Simulation summary

Task: estimate the DFT (r2SCAN) result for the (10-10) surface of Li3TbBi2 (space group P-3m1) (8.0 Å film).
Answer: surface energy 0.86 J/m2

Task: estimate the hybrid DFT (HSE06) result for a neutral Na interstitial in NaY3SiS7 (space group P63) (24-atom cell).
Answer: theoretical widest gap near the Fermi level 2.325 eV, theoretical gap between filled and empty levels 0.459 eV, net spin moment of the cell 1 μB and largest spin moment on one atom 0.322 μB

Task: estimate the DFT-PBEsol result for Sc2HfNiCu2Al3 (space group Cm).
Answer: density of states within about 0.4 eV of the Fermi level 0.554 states/eV per atom

Task: estimate the rVV10 result for an antimony substitutional on tellurium (Sb$_{Te}$) (9-fold site) in S$_{2}$SnTe$_{2}$W (space group Cm) (1 out of 12) (remark: doubtful).
Answer: substitution energy 0.25 eV

Q: What does DFT-PBEsol give for a tungsten substitutional on niobium (W$_{Nb}$) in Co$_{4}$NbNi (space group F-43m) (1 out of 4)?
A: The substitution energy is 0.82 eV.

Task: estimate the DFT (r2SCAN) result for neutral carbon at an interstitial site (C$_{i}$) in Ge$_{2}$Hf$_{2}$Ti (space group P4/mbm) (vs. pure elements, 30 atoms/cell).
Answer: formation energy -1.55 eV

Task: estimate the hybrid DFT (HSE06) result for AlHf$_{5}$Sn$_{2}$ (space group C2/c).
Answer: density of states within about 0.4 eV of the Fermi level 0.612 states/eV per atom

Task: estimate the hybrid DFT (HSE06) result for the (10-10) facet of AgCu$_{2}$Sb$_{2}$Sr (space group P-3m1) (11.4 Å slab) (remark: doubtful: it includes the strain energy of another functional's geometry).
Answer: surface energy 0.73 J/m2